Computed values

compound, system, method, remark, result
reaction Al(C2H5)(acac)* → Al(acac)* + C2H5* on Al/Ru-terminated RuAl(110), acac: acetylacetonate, optB88-vdW//rev-vdW-DF2, the same calculation in rev-vdW-DF2 missed its lab check, transition-state energy relative to the adsorbed reactant 0.40 eV
AlH(CH3)2* → Al(CH3)2* + H* on Al/Ni-terminated NiAl(110) with 3.7 Cp/nm² preadsorbed, 1.64 nm² cell, RPBE//rev-vdW-DF2, "the layer rearranges into a higher form than its reference, and a lower one may exist", transition-state energy relative to the adsorbed reactant 0.23 eV
"CH3C(CH2)OH* → CH3C(CH)OH* + H* on η2-CuAl(001) (Al/Cu-terminated, axis convention b < c < a)", -, RPBE//rev-vdW-DF2, -, transition-state energy relative to the adsorbed reactant 1.40 eV; apparent activation energy relative to the gas-phase reactant 0.64 eV
"H-transfer step from adsorbed SiHF2 to the Ir(100) surface, SiHF2* → SiF2* + H*", -, r²SCAN+rVV10//rev-vdW-DF2, the same calculation in rev-vdW-DF2 missed its lab check; the saddle is mainly another motion than the bond's breaking, transition-state energy relative to the adsorbed reactant 0.02 eV
the reaction SiH3Cl* → SiH3* + Cl* on Ni/Si-terminated NiSi(111) precovered with 1.7 CH2CHCH2 per nm², 1.16 nm² cell, r²SCAN+rVV10//rev-vdW-DF2, the same calculation in rev-vdW-DF2 missed its lab check on clean surfaces' barriers, transition-state energy relative to the adsorbed reactant 0.19 eV; reverse activation energy relative to the separately adsorbed products 1.51 eV; apparent activation energy relative to the gas-phase reactant -0.43 eV
reaction Rh(acac)(cod)* → Rh(acac)* + cod* on Rh(111) precovered with 7.6 O per nm², "1.57 nm² cell, acac: acetylacetonate, cod: 1,5-cyclooctadiene", RPBE//rev-vdW-DF2, "the layer rearranges into a higher form than its reference, and a lower one may exist; the layer has a lower arrangement that the search missed; the search may have missed a lower arrangement of the layer; only an estimate, as no saddle converged; the reactant is unbound in this method, so this means little", transition-state energy relative to the adsorbed reactant 1.01 eV
reaction RuO(cymene)* → RuO* + cymene* on Ru(10-11), cymene: p-cymene, rev-vdW-DF2, "this method missed its lab check; an adsorbate's ring lies on the surface, and has nearly left its metal; the barrier may be far too high, as the path may not begin at the reactant's lowest pose", transition-state energy relative to the adsorbed reactant 0.75 eV
CH3CH2I* → C2H5* + I* on Mo(110) already carrying 1.7 × 10¹⁴ C6H6/cm², 1.75 nm² cell, r²SCAN+rVV10//rev-vdW-DF2, the same calculation in rev-vdW-DF2 missed its lab check on clean surfaces' barriers; further bonds break past the saddle; the top lies below the separated reactants or products, transition-state energy relative to the adsorbed reactant -0.02 eV; reverse activation energy relative to the separately adsorbed products 2.28 eV
the reaction SiH3I* → SiH2I* + H* on Si-terminated HfSi(210) (axes b < c < a), -, r²SCAN+rVV10//rev-vdW-DF2, "the same calculation in rev-vdW-DF2 missed its lab check; the barrier may be far too high, as the path may not begin at the reactant's lowest pose; it probably has a faster way to split", transition-state energy relative to the adsorbed reactant 0.54 eV; apparent activation energy relative to the gas-phase reactant -1.51 eV
"MoCl5(ads) → MoCl4(ads) + Cl(ads) on tetragonal MoSi2(112) (Si termination, Cl precoverage 6.5 nm⁻²)", 1.24 nm² cell, optB88-vdW//rev-vdW-DF2, "the same calculation in rev-vdW-DF2 missed its lab check on clean surfaces' barriers; the surface itself rearranges; the layer rearranges into a higher form than its reference, and a lower one may exist; an adsorbed state may be short-lived; the barrier may be far too high, as the path may not begin at the reactant's lowest pose; the saddle has no imaginary mode on a rigid slab; may include a further rebuilding of the surface; the saddle is mainly another motion than the bond's breaking; further bonds break past the saddle", transition-state energy relative to the adsorbed reactant 1.82 eV
the reaction Al(C2H5)(EtCp)* → Al(C2H5)* + (EtCp)* on Al-terminated Ni2Al3(10-11), -, optB88-vdW//rev-vdW-DF2, "the same calculation in rev-vdW-DF2 missed its lab check; an adsorbate's ring lies on the surface, and has nearly left its metal; the saddle has no imaginary mode on a rigid slab; the barrier may be too low, as DFT didn't follow the whole path", transition-state energy relative to the adsorbed reactant 0.01 eV
surface reaction TaBr5(a) → TaBr4(a) + Br(a) on the Al termination of Al3Ta(110) in the presence of 17.2 preadsorbed Al atoms per nm², 1.4 nm² cell, r²SCAN+rVV10//rev-vdW-DF2, the same calculation in rev-vdW-DF2 missed its lab check on clean surfaces' barriers; the saddle has no imaginary mode on a rigid slab; the top lies below the separated reactants or products, "transition-state energy relative to the adsorbed reactant -0.04 eV; apparent activation energy relative to the gas-phase reactant -1.23 eV; transition-state energy relative to that on the clean surface, both referenced to the gas phase 1.17 eV"